DFT results

Formula; Theory; Remark; ΔE_elec of reaction [eV]; Free energy change of the reaction at 200 °C, 1 bar of each gas [eV]; Free energy change of the reaction at 300 °C, 1 bar of each gas [eV]; Free energy change of the reaction at 400 °C, 1 bar of each gas [eV]
the reaction MoOCl3(g) + 8/3 SiH(CH3)3(g) → Mo(s) + 7/3 SiCl(CH3)3(g) + 1/3 SiCl2(g) + CO(g) + 17/6 H2(g); optB88-vdW//rev-vdW-DF2; this method missed its lab check, putting depositions too far uphill; 0.61; -1.18; -1.49; -1.79